Q: What does r2SCAN meta-GGA give for LiReO3 (#161)?
A: The ΔE_f is -1.9 eV atom⁻¹.

Task: estimate the r2SCAN meta-GGA result for TlYbS2 (#166).
Answer: ΔE_f -1.5 eV atom⁻¹